At the r2SCAN level, BaMg2Al2TiSi2O12 in C2 shows a crystal density of 3.66 g cm⁻³ and a cohesive energy of 6.29 eV/atom. At the r2SCAN level, monoclinic ordered ZnGa2Se2.5S1.5 in P2_1 shows a ΔE_f of -0.80 eV/atom. At the HSE06 level, triclinic Mo16RuMg7O56 in P1 (remark: the magnetic order is undecided) shows a total magnetic moment per atom of 0.03 Bohr magnetons per atom. According to r2SCAN, monoclinic SnLa31O32Se8S16 in Cm has a total magnetic moment per atom of 0.00 Bohr magnetons per atom.